We ran r²SCAN, with the LDA for the positron on B2 TiFe (vacancy: Fe) and found that its positron lifetime in the perfect crystal is 107 ps and its share of the positron within 2 Å of the missing Fe is 80 %.
When beta-TaON is calculated with r²SCAN, with the LDA for the positron, the positron lifetime in the perfect crystal is 142 ps.